Computed values

HSE06 hybrid DFT run on cubic cesium silver gallium chloride (Cs₂AgGaCl₆) (space group Fm-3m, #225), (110) slab, 10.8-Å-thick slab finished: surface energy per unit area = 0.15 J m⁻²
SevenNet-0 (machine-learned potential) run on Pb6SSe2Te3 (space group P1), Bi substituting for Te (site 2 of 3), 1 in 6 finished: substitutional energy = 1.11 eV